Q: What does r2SCAN+rVV10 give for the reaction H2O → OH* + H* (dissociative adsorption) on bare wurtzite ZnO(10-10) (simulation box cross-sectional area: 1.34 nm2) (remark: charges from the smooth valence density)?
A: The TS Bader charge summed over the atoms from the gas is 0.00 e and the q_Bader of the atoms that came from the gas, with the products adsorbed is 0.02 e.